Ba₃Si₂O₇ (P6₃/mmc, hexagonal) by DFT (r2SCAN) → cell volume per atom 16.6 Å^3/atom
calcium cadmium hafnium oxide CaCdHf₂O₆ (R3̄, rhombohedral) by hybrid DFT (HSE06) → calculated electronic band gap 5.26 eV
ZnScAlO4 (P2/m) by DFT (r2SCAN) → cell volume per atom 10.8 Å^3/atom
Sm2O3 (Ia-3) by DFT-PBEsol → enthalpy of formation -3.48 eV atom⁻¹; vs experimental value: formation enthalpy -1830 kJ/mol (C-type cubic (bixbyite), 298 K)
WRe5Ga6Si6 (Cmm2) by DFT (r2SCAN) → cell volume per atom 13.7 Å^3/atom
intermetallic Cs₂Na₁₀Pt₁₃Cu₁₀ (C2/m, monoclinic) by DFT (r2SCAN) → enthalpy of formation -0.25 eV atom⁻¹
ordered Sn₀.₂₅Ge₀.₇₅Se (Pm, monoclinic) by r²SCAN+rVV10 → ρ 5.52 g cm⁻³, E_hull (compound itself excluded from the hull) 31 meV per atom, crystal binding energy relative to isolated atoms 3.56 eV atom⁻¹
copper rhenium oxide Cu₂ReO₅ (P1̄, triclinic) by DFT (r2SCAN) → shear modulus 15 GPa, Young's modulus 40 GPa
L12 Pt₃Fe (Pm3̄m, cubic), point defect Vac_Fe× by DFT (r2SCAN) → vacancy-induced change in total magnetic moment 4.97 μB
Ca₄GeSeS₄ (P2₁/m, monoclinic) by hybrid DFT (HSE06) → calculated minimum direct band gap 1.07 eV
intermetallic Zr₂Co₃Sn₂ (R3m, rhombohedral) by DFT (r2SCAN) → incompressibility 134 GPa
intermetallic Y₃PdSn₃ (C2/m, monoclinic) by DFT (r2SCAN) → incompressibility 79 GPa